According to HSE06 on r²SCAN geometries, an In atom (bonded to 5 O; 3.57 Å from the defect) at an O vacancy (charge 0; the missing O was bonded to 3 In and 1 Zn; nearest metals In at 1.2 Å, In at 2.2 Å, In at 2.4 Å, Zn at 2.6 Å and In at 3.6 Å) in amorphous In-Zn-O with In:Zn = 2:1 (remark: such values missed their lab check, which had only other elements; a learned potential made the glass; it may ionize in a larger cell) has a ¹¹⁵In quadrupolar coupling constant C_Q of -140 MHz.
According to DFT (r2SCAN), a defect pair of zirconium incorporated on the yttrium sublattice and silicon incorporated on the yttrium sublattice in C-type yttrium sesquioxide (in its lowest form at each charge) (remark: the supercell may bias an open shell's anisotropy; not checked against measurements) has a min. slope of formation energy vs. (001) biaxial tensile strain across orientational variants of the defect, q = -1, EF = VBM of -68 meV/%, a maximum dE_f/dε over defect orientations for biaxial tensile strain in the (001) plane, q = -1, EF at the VBM of 85 meV/%, a dE_f/dε for uniaxial stress ∥ [110] (ε > 0 in tension, q = -1, EF = E_VBM, min. over orientations) of -45 meV/% and a maximum strain derivative of the defect formation energy over orientations, uniaxial tension along [110], charge state -1, Fermi level at the VBM of 98 meV/%.